HfAg (space group P4/nmm, No. 129)
functional: LDA
density of states within about 0.2 eV of the Fermi level: 0.536 states/eV per atom
mean Fermi velocity: 4.914 10⁵ m/s

PdAl3 (space group Pnma, No. 62), (100) surface plane, film thickness 10.1 Å
functional: PBEsol
remark: doubtful: the cells may differ in a second way, such as a distortion that only some of them made, so their differences needn't come from the stated change
density of states within about 0.2 eV of the Fermi level: 0.336 states/eV per atom

Ca2AlSi (space group Amm2), (010) surface, 6.6 Å film
functional: HSE06
density of states within about 0.2 eV of the Fermi level: 0.428 states/eV per atom

La2AgCu (space group P4/mmm), (110) surface, 10.5 Å film
functional: HISS
remark: doubtful
density of states within about 0.2 eV of the Fermi level: 0.819 states/eV per atom

Sn2Se3 (space group P-3m1, No. 164), freestanding sheet, number of layers: 1
functional: rVV10
density of states within about 0.2 eV of the Fermi level: 0.494 states/eV per atom

IrNi (space group R-3m, No. 166)
functional: PBEsol
density of states within about 0.2 eV of the Fermi level: 1.534 states/eV per atom
mean Fermi velocity: 3.435 10⁵ m/s

TiVWMn (space group F-43m, No. 216)
functional: PBEsol
density of states within about 0.2 eV of the Fermi level: 1.077 states/eV per atom
mean Fermi velocity: 3.939 10⁵ m/s
shear modulus (Hill average): 73.28 GPa
Young's modulus (Hill average): 198.7 GPa
elastic constant C11: 371.4 GPa
elastic constant C12: 158.1 GPa

Ta6Al7, (10-11) thin film, slab thickness of about 13 Å
functional: r2SCAN
density of states within about 0.2 eV of the Fermi level: 0.595 states/eV per atom

Ta6Mo (space group I4/mmm, No. 139)
functional: HSE06
density of states within about 0.2 eV of the Fermi level: 0.965 states/eV per atom

BaCuTeO6 (space group P312), (11-20) surface, 5.1 Å film
functional: r2SCAN
density of states within about 0.2 eV of the Fermi level: 1.185 states/eV per atom

ScNi (space group Pm-3m, No. 221), (110) surface plane, film thickness 8.8 Å
functional: PBEsol
density of states within about 0.2 eV of the Fermi level: 0.640 states/eV per atom

In2Te (space group P-3m1, No. 164), (0001) surface plane, film thickness 16.6 Å
functional: WC
density of states within about 0.2 eV of the Fermi level: 0.345 states/eV per atom

K4PdAs2 (space group R-3m), (11-20) surface, 8.3 Å film
functional: BLYP
density of states within about 0.2 eV of the Fermi level: 0.881 states/eV per atom

Mg3PdCu (space group Cmcm), (100) surface, 6.7 Å film
functional: PBEsol
remark: doubtful
density of states within about 0.2 eV of the Fermi level: 0.367 states/eV per atom

Mg2Sc3Pd4, (0001) film, about 9 Å thick (on the ordered crystal's own axes)
functional: rev-vdW-DF2
density of states within about 0.2 eV of the Fermi level: 0.698 states/eV per atom

SrIrCuZn (space group R3m), (11-20) surface, 6.4 Å film
functional: mBEEF
density of states within about 0.2 eV of the Fermi level: 0.494 states/eV per atom